First-principles data

Sr2AlGeAs in P-1, neutral Al vacancy, 30-atom cell / r²SCAN / avg. 1NN radial relaxation around the defect (+ outward, − inward): -0.665 Å / maximum host-atom displacement: 1.843 Å
cubic Sc7YN8 in Fm-3m, no. 225, neutral vacancy on the nitrogen sublattice (next to 6 Sc), cell size N_atoms = 32 / r²SCAN / avg. 1NN radial relaxation around the defect (+ outward, − inward): 0.081 Å / maximum host-atom displacement: 0.100 Å
wurtzite-stannite CdLi2GeS4, neutral lithium antisite on the germanium site, cell size N_atoms = 32 / HSE / avg. 1NN radial relaxation around the defect (+ outward, − inward): -0.251 Å / maximum host-atom displacement: 2.124 Å
cubic GaTa6Sb in Pm-3, no. 200, neutral vacancy on the tantalum sublattice, cell size N_atoms = 32 / r²SCAN / avg. 1NN radial relaxation around the defect (+ outward, − inward): 0.012 Å / maximum host-atom displacement: 0.193 Å
trigonal Bi2Sn6Pd in P31m, no. 157, neutral vacancy on the bismuth sublattice, cell size N_atoms = 27 / GGA-PBEsol / avg. 1NN radial relaxation around the defect (+ outward, − inward): -0.090 Å / maximum host-atom displacement: 0.200 Å
tetragonal BiPd6Ta in P4/mmm, no. 123, neutral palladium antisite on the bismuth site, cell size N_atoms = 32 / r²SCAN / avg. 1NN radial relaxation around the defect (+ outward, − inward): -0.049 Å / maximum host-atom displacement: 0.062 Å
tetragonal Zn2HfSc in P4/mmm, no. 123, neutral zinc antisite on the hafnium site, cell size N_atoms = 32 / r²SCAN / avg. 1NN radial relaxation around the defect (+ outward, − inward): -0.046 Å / maximum host-atom displacement: 0.080 Å
Nb2Mo3S7Se3 in Cm, neutral S-on-Mo antisite (next to 4 S and 2 Se), 45-atom cell / r2SCAN+D3(BJ) / avg. 1NN radial relaxation around the defect (+ outward, − inward): 0.089 Å / maximum host-atom displacement: 0.166 Å
trigonal AlScYN3 in P3m1, no. 156, neutral vacancy on the nitrogen sublattice (site 2 of 6), cell size N_atoms = 48 / r²SCAN / avg. 1NN radial relaxation around the defect (+ outward, − inward): 0.101 Å / maximum host-atom displacement: 0.103 Å
rhombohedral In2YNaI6 in R3, no. 146, neutral vacancy on the iodine sublattice (site 1 of 2), cell size N_atoms = 30 / GGA-PBEsol / avg. 1NN radial relaxation around the defect (+ outward, − inward): -0.448 Å / maximum host-atom displacement: 1.283 Å
tetragonal W5Nb4Ta in P4/mmm, no. 123, neutral vacancy on the tungsten sublattice (site 2 of 3), cell size N_atoms = 40 / r²SCAN / avg. 1NN radial relaxation around the defect (+ outward, − inward): -0.032 Å / maximum host-atom displacement: 0.035 Å
orthorhombic Ga6InP2As5 in Imm2, no. 44, neutral vacancy on the gallium sublattice (site 5 of 6), cell size N_atoms = 28 / r²SCAN / avg. 1NN radial relaxation around the defect (+ outward, − inward): -0.069 Å / maximum host-atom displacement: 0.119 Å
tetragonal GaLa2Sb4 in P-4m2, no. 115, neutral vacancy on the lanthanum sublattice, cell size N_atoms = 28 / r²SCAN / avg. 1NN radial relaxation around the defect (+ outward, − inward): -0.056 Å / maximum host-atom displacement: 0.142 Å
rhombohedral PtMn3Nb2 in R-3m, no. 166, neutral manganese antisite on the niobium site, cell size N_atoms = 24 / GGA-PBEsol / avg. 1NN radial relaxation around the defect (+ outward, − inward): -0.026 Å / maximum host-atom displacement: 0.049 Å
tetragonal AlGa4Cu3La2 in P-4m2, no. 115, neutral vacancy on the copper sublattice (4-fold site), cell size N_atoms = 30 / r²SCAN / avg. 1NN radial relaxation around the defect (+ outward, − inward): 0.078 Å / maximum host-atom displacement: 0.159 Å
monoclinic Al2Zn3Ag3 in C2/m, no. 12, neutral aluminum antisite on the silver site (14-fold site), cell size N_atoms = 32 / r²SCAN / avg. 1NN radial relaxation around the defect (+ outward, − inward): -0.017 Å / maximum host-atom displacement: 0.102 Å
trigonal In6P5Sb in P3m1, no. 156, neutral vacancy on the phosphorus sublattice (site 3 of 5), cell size N_atoms = 36 / r²SCAN / avg. 1NN radial relaxation around the defect (+ outward, − inward): -0.302 Å / maximum host-atom displacement: 0.327 Å
tetragonal GaNiSc2 in P4/mmm, no. 123, neutral vacancy on the gallium sublattice, cell size N_atoms = 32 / r²SCAN / avg. 1NN radial relaxation around the defect (+ outward, − inward): -0.025 Å / maximum host-atom displacement: 0.094 Å
hexagonal AlCu3Nb2 in P63/mmc, no. 194, neutral vacancy on the copper sublattice, cell size N_atoms = 36 / r²SCAN / avg. 1NN radial relaxation around the defect (+ outward, − inward): -0.014 Å / maximum host-atom displacement: 0.116 Å
tetragonal Pd8Ti in I4/mmm, no. 139, neutral vacancy on the palladium sublattice (next to 10 Pd and 2 Ti), cell size N_atoms = 27 / r²SCAN / avg. 1NN radial relaxation around the defect (+ outward, − inward): -0.043 Å / maximum host-atom displacement: 0.103 Å
tetragonal Pd9Mg2Ca in P4/mmm, no. 123, neutral calcium antisite on the palladium site (site 2 of 4), cell size N_atoms = 24 / r²SCAN / avg. 1NN radial relaxation around the defect (+ outward, − inward): 0.088 Å / maximum host-atom displacement: 0.238 Å
hexagonal Cu2MgSr in P63/mmc, no. 194, neutral vacancy on the copper sublattice, cell size N_atoms = 32 / r²SCAN / avg. 1NN radial relaxation around the defect (+ outward, − inward): 0.001 Å / maximum host-atom displacement: 0.138 Å
AuCuInSn3 in P3m1, neutral Au vacancy (next to 1 Au, 1 In and 6 Sn), 36-atom cell / r²SCAN / avg. 1NN radial relaxation around the defect (+ outward, − inward): -0.213 Å / maximum host-atom displacement: 0.362 Å
monoclinic ZnZr4O2 in P21/m, no. 11, neutral vacancy on the zirconium sublattice (3-fold site), cell size N_atoms = 28 / r²SCAN / avg. 1NN radial relaxation around the defect (+ outward, − inward): 0.076 Å / maximum host-atom displacement: 0.339 Å
cubic HInO2 in P213, no. 198, neutral vacancy on the hydrogen sublattice, cell size N_atoms = 64 / HSE / avg. 1NN radial relaxation around the defect (+ outward, − inward): -0.070 Å / maximum host-atom displacement: 0.124 Å
monoclinic In2PAs in Cc, no. 9, neutral arsenic antisite on the phosphorus site (site 2 of 2), cell size N_atoms = 32 / r²SCAN / avg. 1NN radial relaxation around the defect (+ outward, − inward): 0.058 Å / maximum host-atom displacement: 0.063 Å
Cd2HgS2Te in Imm2, neutral Cd vacancy, 30-atom cell / r²SCAN / avg. 1NN radial relaxation around the defect (+ outward, − inward): -0.136 Å / maximum host-atom displacement: 0.379 Å
tetragonal GaFe8 in I4/mmm, no. 139, neutral vacancy on the iron sublattice (8-fold site), cell size N_atoms = 27 / r²SCAN / avg. 1NN radial relaxation around the defect (+ outward, − inward): -0.100 Å / maximum host-atom displacement: 0.114 Å
tetragonal Ru3MoV2 in P4/mmm, no. 123, neutral vanadium antisite on the ruthenium site (14-fold site), cell size N_atoms = 24 / r²SCAN / avg. 1NN radial relaxation around the defect (+ outward, − inward): -0.020 Å / maximum host-atom displacement: 0.035 Å
hexagonal Co3Ir3Ru in P63/m, no. 176, neutral vacancy on the iridium sublattice, cell size N_atoms = 28 / GGA-PBEsol / avg. 1NN radial relaxation around the defect (+ outward, − inward): -0.034 Å / maximum host-atom displacement: 0.061 Å
tetragonal Pd3Zr in I4/mmm, no. 139, neutral palladium antisite on the zirconium site, cell size N_atoms = 32 / r²SCAN / avg. 1NN radial relaxation around the defect (+ outward, − inward): -0.009 Å / maximum host-atom displacement: 0.024 Å
tetragonal Bi5GaBa2 in I4mm, no. 107, neutral vacancy on the gallium sublattice, cell size N_atoms = 32 / GGA-PBEsol / avg. 1NN radial relaxation around the defect (+ outward, − inward): -0.055 Å / maximum host-atom displacement: 0.485 Å